Computed values

| crystal | space group | system | theory | remark | result |
|---|---|---|---|---|---|
| H2O2 adsorbed on bare TiN(100) | - | coverage 0.86 per nm², reacted: split into 2 × OH (on Ti), 1 O-O bond opened | RPBE | the same calculation in r2SCAN+rVV10 missed its lab check; other products may be lower | reaction energy for chemisorption from the gas, with reaction at the surface (negative = exothermic) -4.92 eV |
| cubic IrAl | Pm-3m | Al_Ir-V_Ir pair | DFT (PBEsol) | not checked against measurements; pairs of vacancies form at almost no cost in this crystal | complex binding energy (Ir vacancy and Al on Ir's site, positive = bound) 0.15 eV |
| CH2CH on O-precovered Mo(110) (8.0 O/nm²) | - | 1.12 nm² cell | rev-vdW-DF2 | the layer rearranges into a higher form than its reference, and a lower one may exist | closest C(ads)–Mo(surf) contact 2.13 Å; maximum C–H bond distance in the adsorbate 1.12 Å; C–C bond length in the adsorbate 1.47 Å |
| amorphous In-Ga-Zn oxide (In:Ga:Zn = 3:1:2) | - | O atom (bonded to 3 In at 2.08 to 2.10 Å), defect-free, quenched sample 4 | HSE06 on r2SCAN geometries | such values missed their lab check; a learned potential made the glass | ¹⁷O QCC (C_Q) 5.24 MHz |
| β-Si3N4(0001) with 6.0 F and 6.0 NH per nm², after adsorbing 0.7 HF per nm² | - | 1.50 nm² cell | r2SCAN+rVV10 | - | E_HOMO of the slab's top half (vs. vacuum level) -6.36 eV; E_LUMO − E_vac for the upper half of the slab -0.99 eV |
| monoclinic As2Se3 | - | Ru_i, in the growth that favours it most, with chemical potentials relative to the elements of -1.39 eV for Ru | r2SCAN+rVV10 with HSE06 band edges | a lower state may be missing; not checked against measurements | defect formation energy with EF halfway between the VBM and CBM 2.53 eV |
| gaseous Pt(CO)3(NH3) | - | name: amminetricarbonylplatinum | binary-encounter-Bethe (BEB) theory on Hartree-Fock orbitals with an ωB97M-V threshold | not checked against measurements; Hartree-Fock's electronic state may differ from DFT's | total ionisation cross section σ_ion for 10 eV electrons 0.539 Å²; total ionisation cross section σ_ion for 12 eV electrons 1.36 Å²; total ionisation cross section σ_ion for 15 eV electrons 2.79 Å²; total ionisation cross section σ_ion for 20 eV electrons 5.44 Å²; total ionisation cross section σ_ion for 30 eV electrons 10.6 Å²; total ionisation cross section σ_ion for 50 eV electrons 15.4 Å² |
| HF on the clean TiO2-terminated tetragonal SrTiO3(001) surface | - | coverage 0.83 per nm², intact | r2SCAN+rVV10 | the real surface's reconstruction is left out; at best metastable, as a reacted form is lower in r2SCAN+rVV10 | shortest H···O hydrogen-bond distance (adsorbate F-H donor) 1.61 Å; largest Δd(F-H) on adsorption 0.039 Å |
| SiH4 adsorbed on bare α-quartz SiO2(0001) with siloxane-bridge termination | - | coverage 0.70 per nm², intact | r2SCAN+rVV10 | not checked against measurements | adsorption energy, defined as E(adsorbate/surface) − E(surface) − E(free adsorbate) -0.17 eV |
| β-Ga2O3 (C2/m) with substitutional Mo_Ga at a concentration of 3.2×10²¹ cm⁻³ (8.33% of Ga sites) | - | periodic array of neutral dopants, site beside 6 O, at the undoped r2SCAN lattice, site symmetry m | DFT (r2SCAN) | not checked against measurements | mean radius R1 of the first coordination shell of Mo 2.092 Å; minimum nearest-neighbor bond length d_min of Mo 2.058 Å; longest first-neighbour distance around the molybdenum atom 2.128 Å; Mo displacement from the substitutional site 0.03 Å; magnetic moment per impurity atom 3 Bohr magnetons; average distance from the original host atom to its nearest neighbors before substitution 1.998 Å |
| third intermediate in the aqueous cleavage of the Si-N bond of Si(NH2)F2-N(SiH3)2 (a cluster model of silicon nitride) by HF with H3O⁺ | - | 3 further explicit waters, etchant at 1 mol/L, its parts already together, associative path; at this point: adduct | B3LYP-D4/C-PCM | - | length of the Si–N bond to the leaving group 1.953 Å; Si–O bond distance (new bond) 1.804 Å; angle between the newly bound group and the leaving group at the reaction center 91 degrees |
| Si-O bond-breaking step in wet etching of Hf silicate by aqueous HF (cluster model Si(OH)3-OHf(OH)3) | - | 3 further explicit waters, etchant at 1 mol/L, associative path | PBE0-D3(BJ)/SMD//B3LYP-D4 | this method missed its lab check; includes the metal's uptake of water; the metal may hold too few waters; forms with a further bridge, which can be much lower, were left out | relative Gibbs energy of the pre-reactive complex (25 °C, separated reactants as zero) -48.6 kJ mol⁻¹; activation free energy from the separated reactants to the first transition state (Si–F bond formation) at 25 °C -1.8 kJ mol⁻¹; relative free energy ΔG of the adduct IM1 at 25 °C (separated reactants taken as zero) -10.2 kJ mol⁻¹; Gibbs free energy change from the isolated reactants to the second transition state (involving 2 H transfers) at 25 °C 13.2 kJ mol⁻¹; free energy of intermediate 2 (an adduct) with respect to the isolated reactants at 25 °C -24.1 kJ mol⁻¹; TS3 free energy vs. free reactants (Si-O bond rupture, 25 °C) 5.7 kJ mol⁻¹ |